MACE-MPA-0 (machine-learned potential) predicts that MoGe (P213) has a lowest zone-centre optic mode frequency (negative when imaginary) of 64.99 cm⁻¹.